Simulation summary

Task: estimate the DLPNO-CCSD(T)/CBS//B3LYP-D4 plus ωB97M-V/SMD solvation result for F⁻-induced cleavage of the Si-C bond of SiF₃-CH₂OH in water (cluster model of an as-deposited or plasma-treated low-k film) (3 further explicit waters, etchant at 1 mol/L, associative path) (remark: this method missed its lab check).
Answer: Gibbs free energy barrier at 25 °C (largest rise from the reactants or any preceding minimum) 133.5 kJ mol⁻¹ and log10(k_Eyring/s⁻¹) per bond at 25 °C with 1 mol/L etchant -10.6

Q: What does r²SCAN-D4/SMD//B3LYP-D4 give for the reaction SiH(SiH₃)₂-SiH₃ + HF₂⁻ (Si-Si cleavage, aqueous, Si cluster model) (1 further explicit water, etchant at 1 mol/L, an alternative to the lowest path found, associative path) (remark: this method missed its lab check; with so few waters the barrier may be far off)?
A: The Gibbs free energy barrier at 25 °C (largest rise from the reactants or any preceding minimum) is 114.0 kJ mol⁻¹.

Q: What does ωB97M-V/SMD//B3LYP-D4 give for the aqueous cleavage of the Si-O bond of SiF3-OSi(OH)3 (a cluster model of SiO2) by water (2 further explicit waters, in pure water, associative path) (remark: this method missed its lab check)?
A: The Gibbs free energy barrier at 25 °C (largest rise from the reactants or any preceding minimum) is 34.4 kJ mol⁻¹ and the log10(k_Eyring/s⁻¹) per bond at 25 °C in pure water is 6.8.

Task: estimate the LC-ωPBE-D3(BJ)/SMD//B3LYP-D4 result for Si-Ge bond breaking by OH⁻(aq) in SiGe modeled as a SiH₂(GeH₃)-GeH₃ cluster (no further explicit waters, etchant at 1 mol/L, associative path) (remark: this method missed its lab check; with so few waters the barrier may be far off; ωB97M-V's barriers for Ge and SiGe are far above those from measured etch rates).
Answer: Gibbs free energy barrier at 25 °C (largest rise from the reactants or any preceding minimum) 33.3 kJ mol⁻¹ and log10(k_Eyring/s⁻¹) per bond at 25 °C with 1 mol/L etchant 7.0

Q: What does ωB97M-V/SMD//B3LYP-D4 give for the splitting of the silicon model compound SiH(SiH₃)₂-SiH₃ at the Si-Si bond by the F⁻ anion in water (no further explicit waters, etchant at 1 mol/L, associative path) (remark: this method missed its lab check; rough, as its top isn't a saddle; with so few waters the barrier may be far off)?
A: The Gibbs free energy barrier at 25 °C (largest rise from the reactants or any preceding minimum) is 63.0 kJ mol⁻¹, the log10(k_Eyring/s⁻¹) per bond at 25 °C with 1 mol/L etchant is 1.8 and the log k_2 (Eyring, per bond, k_2 in M⁻¹ s⁻¹, 25 °C, infinite dilution) is 6.1.

Task: estimate the LC-ωPBE-D3(BJ)/SMD//B3LYP-D4 result for the aqueous cleavage of the Si-B bond of SiF3-BH3⁻ (a cluster model of boron-doped silicon) by water (3 further explicit waters, in pure water, associative path) (remark: this method missed its lab check).
Answer: Gibbs free energy barrier at 25 °C (largest rise from the reactants or any preceding minimum) 136.2 kJ mol⁻¹ and log10(k_Eyring/s⁻¹) per bond at 25 °C in pure water -11.1

Task: estimate the LC-ωPBE-D3(BJ)/SMD//B3LYP-D4 result for the aqueous cleavage of the Si-O bond of Si(C(CH3)3)(OH)2-OSiH3 (a cluster model of a low-k film or a silane's monolayer) by water (3 further explicit waters, in pure water, associative path) (remark: this method missed its lab check).
Answer: Gibbs free energy barrier at 25 °C (largest rise from the reactants or any preceding minimum) 121.0 kJ mol⁻¹ and log10(k_Eyring/s⁻¹) per bond at 25 °C in pure water -8.4

Q: What does PBE0-D3(BJ)/SMD//B3LYP-D4 give for Si–N bond cleavage by F⁻ in the silicon nitride cluster model Si(NH₂)₃-NH₂ in aqueous solution (2 further explicit waters, etchant at 1 mol/L, associative path) (remark: this method missed its lab check; ωB97M-V's Si-N barriers are far below those from measured etch rates)?
A: The Gibbs free energy barrier at 25 °C (largest rise from the reactants or any preceding minimum) is 69.9 kJ mol⁻¹ and the log10(k_Eyring/s⁻¹) per bond at 25 °C with 1 mol/L etchant is 0.5.

Task: estimate the ωB97M-V/C-PCM//B3LYP-D4 result for the aqueous scission of the gallium–nitrogen bond in GaF₂(H₂O)-NHGa(OH)₂(H₂O) (a molecular model for GaN) by HF in the presence of H₃O⁺ (3 further explicit waters, etchant at 1 mol/L, its parts already together, a path on which the metal first binds the new group) (remark: this method missed its lab check; the metal has fewer neighbors than in many solids, so may react far more easily than its film; the metal may hold too few waters; ωB97M-V's barriers on metals are below measured ones; forms with a further bridge, which can be much lower, were left out).
Answer: Gibbs free energy barrier at 25 °C (largest rise from the reactants or any preceding minimum) 47.2 kJ mol⁻¹ and log10 of the Eyring rate constant per bond (s⁻¹) at 25 °C and 1 M preassociated etchant 4.5

Q: What does ωB97M-V/C-PCM//B3LYP-D4 give for the aqueous cleavage of the Si-C bond of SiH-CH2 at a corner of the cage Si4(CH2)6, whose other corners bear H (a cluster model of SiC) by water (3 further explicit waters, in pure water, associative path) (remark: this method missed its lab check)?
A: The Gibbs free energy barrier at 25 °C (largest rise from the reactants or any preceding minimum) is 234.3 kJ mol⁻¹ and the log10(k_Eyring/s⁻¹) per bond at 25 °C in pure water is -28.3.

Task: estimate the ωB97M-V/SMD//B3LYP-D4 result for the aqueous cleavage of the Si-Cl bond of Si(OSiH3)3-Cl (a cluster model of SiO2 with leftover Cl) by F⁻ (3 further explicit waters, etchant at 1 mol/L, associative path) (remark: this method missed its lab check).
Answer: Gibbs free energy barrier at 25 °C (largest rise from the reactants or any preceding minimum) 35.9 kJ mol⁻¹, log10(k_Eyring/s⁻¹) per bond at 25 °C with 1 mol/L etchant 6.5 and log k_2 (Eyring, per bond, k_2 in M⁻¹ s⁻¹, 25 °C, infinite dilution) 6.5

Task: estimate the PBE0-D3(BJ)/SMD//B3LYP-D4 result for H₃PO₄-mediated Si–N bond breaking with H₃O⁺ participation in the Si(NHSiH₃)(NH₂)₂-NH₂ cluster model of SiN_x in aqueous media (3 further explicit waters, etchant at 1 mol/L, its parts already together, associative path) (remark: this method missed its lab check; ωB97M-V's Si-N barriers are far below those from measured etch rates).
Answer: free energy of activation ΔG_act (25 °C, max. rise from reactants or any prior minimum, even off-path) 40.3 kJ mol⁻¹ and log10 of the Eyring rate constant per bond (s⁻¹) at 25 °C and 1 M preassociated etchant 5.7

Q: What does PBE0-D3(BJ)/SMD//B3LYP-D4 give for NH₃-promoted hydrolytic cleavage of the Si–N bond of Si(OSiH₃)₂(NH₂)-NHSiH₃ (a cluster representing silicon oxynitride) in water (3 further explicit waters, etchant at 1 mol/L, associative path) (remark: this method missed its lab check; probably overstates the barrier, as another protonated group would leave first; ωB97M-V's Si-N barriers are far below those from measured etch rates)?
A: The Gibbs free energy barrier at 25 °C (largest rise from the reactants or any preceding minimum) is 44.3 kJ mol⁻¹ and the log10(k_Eyring/s⁻¹) per bond at 25 °C with 1 mol/L etchant is 5.0.

Task: estimate the ωB97M-V/C-PCM//B3LYP-D4 result for H₂O₂-mediated oxidation of the silicon model compound SiH(SiH₃)(OH)–H at the Si–H bond in aqueous solution (3 further explicit waters, etchant at 1 mol/L, an alternative to the lowest path found, multistep oxidation) (remark: this method missed its lab check; probably too high, as this functional overestimates saddles with a long O-O bond).
Answer: Gibbs free energy barrier at 25 °C (largest rise from the reactants or any preceding minimum) 128.1 kJ mol⁻¹

Task: estimate the r²SCAN-D4/SMD//B3LYP-D4 result for the oxidative reaction of CH3C(O)OOH with the Si–Si linkage of the silicon model cluster Si(OH)₃–SiF₃ in aqueous medium (3 further explicit waters, etchant at 1 mol/L, multistep oxidation) (remark: this method missed its lab check).
Answer: Gibbs free energy barrier at 25 °C (largest rise from the reactants or any preceding minimum) 12.1 kJ mol⁻¹ and log10(k_Eyring/s⁻¹) per bond at 25 °C with 1 mol/L etchant 10.7

Q: What does r²SCAN-D4/SMD//B3LYP-D4 give for aqueous-phase Si–H scission by OH⁻ in the Si(SiH₃)₃-H cluster model of Si (no further explicit waters, etchant at 1 mol/L, associative path) (remark: this method missed its lab check; with so few waters the barrier may be far off)?
A: The Gibbs free energy barrier at 25 °C (largest rise from the reactants or any preceding minimum) is 42.1 kJ mol⁻¹ and the log10(k_Eyring/s⁻¹) per bond at 25 °C with 1 mol/L etchant is 5.4.